Computed values

formula & space group & case & method & remark & result \\
\hline
PtAu2Zn & P4/mmm & on the lattice of NiAu2Zn & HSE06 hybrid DFT & doubtful & average v$_F$ 9.411 10⁵ m/s \\
cubic AuSbSn & F$\bar{4}$3m & - & N12 & - & average v$_F$ 6.533 10⁵ m/s \\
tetragonal MnIr$_2$Ga & P4/mmm & - & DFT (PBEsol) & doubtful & average v$_F$ 2.752 10⁵ m/s \\
tetragonal Ir$_2$ZnGe & P4/mmm & - & r²SCAN-L & doubtful & average v$_F$ 3.420 10⁵ m/s \\
MgWRh2 & P4/mmm & +3% biaxial strain in the (100) plane & HSE06 hybrid DFT & doubtful & average v$_F$ 6.412 10⁵ m/s; energy difference ΔE with respect to the unstrained lattice 30.15 meV/atom \\
rhombohedral Ba$_2$CoGa & R3m & -0.5% strain applied along the [11$\bar{2}$0] axis & DFT (PBEsol) & doubtful & average v$_F$ 2.079 10⁵ m/s \\
tetragonal ZrTiAgIn & P4mm & at the lattice parameters of ZrTiCuIn & HSEsol & doubtful & average v$_F$ 3.722 10⁵ m/s \\
tetragonal Hf$_2$RhNi & P4/mmm & - & DFT-LDA & doubtful & average v$_F$ 4.013 10⁵ m/s \\
orthorhombic VRuCuAu & Pmmm & - & DFT (PBEsol) & doubtful & average v$_F$ 2.709 10⁵ m/s \\
NiAs-type TiSe & - & (11$\bar{2}$0) in-plane biaxial strain of +2%, no out-of-plane cell relaxation & HISS & doubtful & average v$_F$ 3.239 10⁵ m/s \\
orthorhombic InAuSb$_2$ & Cmmm & - & HSE06 hybrid DFT & doubtful & average v$_F$ 7.682 10⁵ m/s \\
RuCuAl2 & R3m & - & HISS & doubtful & average v$_F$ 7.301 10⁵ m/s \\